Calculations on Rb$_2$Sn$_2$O$_3$ (rubidium tin oxide) (No. 166) with strained cells' stresses (r2SCAN) yield a longitudinal elastic modulus (AMSET input) of 60 GPa.
Calculations on PSe$_2$ (No. 4) with HSE06 yield a calculated minimum direct band gap of 1.69 eV.
Calculations on a (130) slab of CsCuCdS$_2$ (cesium copper cadmium sulfide) (No. 67) with r²SCAN yield a specific surface energy of 0.37 J m-2.
Calculations on CsK$_2$Sc(PO$_4$)$_2$ (No. 164) with r²SCAN yield an optical dielectric constant of 2.85, a lowest optical phonon frequency ω$_{opt}$(Γ) of 51 1/cm and a highest zone-centre vibrational frequency including the LO shift of 1171 1/cm.